Computed values

interstitial H near the Ge(001)/Al2O3 interface, 0.7 Å into the amorphous Al2O3 from interface 1, the upper (001) face of Ge against Al2O3, bonded to 1 O at charge +1, bonded to 1 O at charge -1
functional: HSE06
remark: one site in one model; the H stays a proton, with its electrons on the stack's own atoms
total spin magnetic moment (q = 0): 1 μ_B
nearest-neighbor distance of the H atom, to O, charge state 0: 0.976 Å
IAO charge on the hydrogen atom (q = 0): 0.41 e
Hirshfeld spin moment of the Ge atom carrying the most spin, charge state 0: 0.24 μ_B

rearranged form of bare β-Ga2O3(010), then modified (O replaced by 2 Cl: 0.7 per nm²), recoil ejection of Cl from the surface, single trajectory, topmost Cl bonded to 2 Ga atoms of the slab and given 5.854 eV of kinetic energy along the outward normal, 1.37 nm² supercell, T = 0 K
functional: r²SCAN molecular dynamics
perpendicular kinetic energy E⊥ of Cl at 9.45 fs: 5.14 eV
perpendicular kinetic energy E⊥ of Cl at 20.18 fs: 3.98 eV
perpendicular kinetic energy E⊥ of Cl at 32.43 fs: 2.97 eV
perpendicular kinetic energy E⊥ of Cl at 44.01 fs: 2.31 eV
perpendicular kinetic energy E⊥ of Cl at 59.67 fs: 1.71 eV
perpendicular kinetic energy E⊥ of Cl at 77.21 fs: 1.31 eV

a-InZnO (In:Zn = 5:1), O atom (bonded to 3 In; 2.99 Å from the defect) at interstitial H (charge -1; as a hydroxyl; nearest metals In at 2.7 Å, In at 2.7 Å, In at 2.9 Å, In at 3.3 Å and In at 3.3 Å)
functional: r2SCAN
remark: such values missed their lab check; a learned potential made the glass; metals trap two of the electrons, and in HSE06 such forms are almost never as stable as charge +1; includes a lasting rearrangement of the glass
nuclear quadrupole coupling constant C_Q of ¹⁷O: 3.55 MHz
EFG asymmetry parameter η: 0.47

dissociation of adsorbed CH3C(CH2)OH into adsorbed CH3C(CH)OH and H on Pt(111)
functional: RPBE//rev-vdW-DF2
remark: not checked against measurements
ΔE of reaction with adsorbates at infinite separation: 0.10 eV

Y/V co-substituted HfO2 (monoclinic, P21/c) with cation fractions of 3.12% and 3.12%, respectively, zero stress, one Hf30YVO64 special quasirandom structure (SQS)
functional: r2SCAN
mean static dielectric constant at fixed strain: 19.3
smallest eigenvalue of the static εr tensor at zero strain change: 15.2
intermediate principal value of the clamped static dielectric tensor: 20.2
highest principal static k value at fixed strain: 22.4

α-cristobalite SiO2(101) at a hydroxyl coverage of 4.9 nm⁻² (one OH per silanol Si), reaction O-SiH2(SiH3)* + H2O → O-SiH2(OH)* + SiH4 (co-reactant's ligand exchange; following O-H* + Si3H8 → O-SiH2(SiH3)* + SiH4; the grafted Si is bonded to one O of the surface), simulation cell of area 1.63 nm²
functional: r²SCAN+rVV10
energy of the slab's highest occupied state with respect to vacuum prior to reaction: -7.14 eV
vacuum-aligned lowest empty level of the slab before the surface reaction: -1.45 eV
change in outward dipole moment per cell from the initial surface to the transition state: -0.26 e Å

niobium mononitride (NbN) (P-6m2), vacancy-assisted osmium migration, on the Nb sublattice, in a pair with one Nb vacancy
functional: PBEsol on r²SCAN geometries
remark: not checked against measurements
Eb(solute–vacancy), with Eb > 0 for attraction: 1.33 eV

elemental silver (Ag) (Fm-3m), free-standing (111) slab, 1.19 nm thick,, 5-atomic-layer slab, ordered H adsorption on the top side at a coverage of 6.9 × 10¹⁴ atoms/cm², conduction along [10-1] at 300 K
functional: r2SCAN
remark: not checked against measurements; the adsorbed layer is unstable against desorbing as molecules
conductance per unit width in the ballistic limit: 8.66 G₀/nm
G_ballistic/A: 0.566 ×10¹⁵ S/m²
conductance per unit cross section relative to bulk in the ballistic limit: 0.624
relative conductivity σ/σ_bulk (constant-τ approximation, same τ for both): 0.441
fraction of the adsorbate-free film's ballistic conductance along the same lattice direction: 0.608

Lu-doped polar orthorhombic HfO2 (Pca2₁) with Lu on 6.25% of cation sites and charge-compensating vacancies on 1.56% of O sites, (111) thin film under +2% biaxial strain, one quasirandom Hf30Lu2O63 supercell
functional: r2SCAN
remark: not checked against measurements
mean static dielectric constant at fixed strain: 24.7
static relative permittivity εr along the film normal at constant strain: 22.6
tr(ε∞)/3: 4.63
εaa(0) at fixed strain, a being the long axis: 20.3
static dielectric constant along b at fixed strain: 26.3
low-frequency dielectric constant along [001], the polar axis, at constant strain: 27.6

Ge (Fd-3m), ordered alloy with S on 1 of 16 Ge sites, neutral Ge15S cell of symmetry R3m, in tension along [111], other stresses relaxed
functional: r2SCAN
remark: on a coarse k-mesh that may miss the band edges
band gap at the r2SCAN peak stress (highest occupied to lowest unoccupied level, zero if the solute adds carriers): 0.00 eV

rhenium (Re) (P63/mmc), freestanding [10-10]-oriented nanowire, 0.48 nm in diameter,, longitudinal transport at 300 K, 6 atoms per period
functional: PBEsol + non-self-consistent spin-orbit coupling on rescaled r²SCAN geometries
remark: not checked against measurements; functionals differ widely on its moments; very sensitive to the Fermi level
conductance in the ballistic limit (Fermi energy shifted by -0.2 eV): 1.64 G₀
conductance in the ballistic limit (Fermi energy shifted by -0.1 eV): 1.92 G₀
conductance in the ballistic limit (Fermi energy shifted by +0.1 eV): 0.989 G₀
conductance in the ballistic limit (Fermi energy shifted by +0.2 eV): 1.00 G₀

amorphous Ga-Zn oxide (Ga:Zn = 1:1), O atom (bonded to 2 Ga and 1 Zn; 3.84 Å from the defect) at an O vacancy (charge 0; the missing O was bonded to 2 Ga and 1 Zn; nearest metals Ga at 1.2 Å, Ga at 1.6 Å, Zn at 2.1 Å, Zn at 2.8 Å and Ga at 3.2 Å)
functional: HSE06 on r²SCAN geometries
remark: such values missed their lab check; a learned potential made the glass
nuclear quadrupole coupling constant C_Q of ¹⁷O: 5.91 MHz

diamond cubic elemental silicon (Fd-3m), complex formed by a substitutional selenium atom and a substitutional arsenic atom, charge 0, spin 1/2, about C3v symmetry, nucleus: Si with 4 Si at 2.36 Å, 3.68 Å from the atom with the most spin, mean of 6 alike
functional: HSE06
remark: probably depends on the cell's size
atomic spin population (Voronoi partitioning): 0.013 electrons
net s-electron spin within the atom's projector augmented-wave sphere: 0.002 electrons
p-orbital spin population in the atom's PAW sphere: 0.001 electrons
atomic d spin population ρd (PAW sphere): 0.001 electrons

hexagonal lanthanum(III) oxide, complex formed by a vacant oxygen site and a nitrogen dopant on an oxygen site, charge 0, spin 1/2, on the O site with 6 La at a mean 2.73 Å and the O site with 4 La at a mean 2.39 Å, about Cs symmetry, nucleus: O with 4 La at 2.30 to 2.45 Å, 2.3 Å from the atom with the most spin
functional: DD-PBE0 on HSE06 geometries
isotropic ¹⁷O hyperfine constant A_iso: -4.70 MHz
axial component of the ¹⁷O hyperfine tensor, (A∥ − A_iso)/2: -0.71 MHz
eQV_zz/h at the ¹⁷O nucleus: -0.41 MHz
atomic spin population (Voronoi partitioning): 0.005 electrons

m-hafnium dioxide, complex formed by a tantalum dopant on a hafnium site and a nitrogen dopant on an oxygen site, oxygen site having 4 hafnium neighbours, mean distance 2.20 Å, excess of spin-up over spin-down worth 1 μB at charge +1 and 0 μB at charge 0, charge +1 relaxed to a metastable form
functional: DD-r²SCAN
remark: one charge is never the lowest (negative U); such values missed their lab check
Eem for electron capture at q = +1 (vertical, if radiative): 3.49 eV
E_opt (vertical), electron photoionization to the conduction band from charge 0: 6.08 eV

4H-carborundum (P63mc), complex formed by a nitrogen dopant on a carbon site and an aluminum dopant on a silicon site, 4H polytype, charge 0, on the Si site with 4 C at 1.88 to 1.89 Å and the C site with 4 Si at 1.88 to 1.90 Å, atom: Al with 3 C at 1.96 to 1.97 Å and 1 N at 2.00 Å, part of the defect
functional: r2SCAN
ground-state Bader charge of Al: 2.31 e